- Co₂FeSi(111) deposited on copper(111), fit 2: r²SCAN+rVV10 work of separation 3.66 J/m², shortest distance across 2.29 Å, contact potential -0.172 eV
- EuAu₄Si₂ (Cmmm): r2SCAN meta-GGA volume 18.9 Å³/atom
- gallium nitride–a-Al₀.₆P₀.₄O₁.₉ interface: r2SCAN meta-GGA (remark: a learned potential made the glass) insulator density 2.28 g/cm³, insulator's optical permittivity 2.17
- zirconium digermanide (010) deposited on copper(100): r²SCAN+rVV10 shortest distance across 2.38 Å
- neodymium phosphate (010) on top of calcium fluoride (110), fit 2: r²SCAN+rVV10 with HSE06 band edges (remark: 4f levels left out) valence offset (film less substrate) 1.66 eV, conduction offset (film less substrate) -0.314 eV
- thorium(100) deposited on BaAg₂(011): r²SCAN+rVV10 work of separation 1.31 J/m², shortest distance across 2.96 Å, contact potential 1.37 eV
- Cd₂ZnS₃ (Imm2): r2SCAN meta-GGA density 4.59 g/cm³, energy above competing phases 12 meV/atom, cohesive energy 2.93 eV/atom
- vanadium disilicide in contact with Cd₂SeTe(001): r²SCAN with HSE06 band edges (remark: this method failed a lab check: a barrier's change between two contacts on one III–V crystal; this method failed a lab check: a barrier's change between two nitrides or other such compounds on Si or Ge) electron barrier 0.146 eV, hole barrier 0.951 eV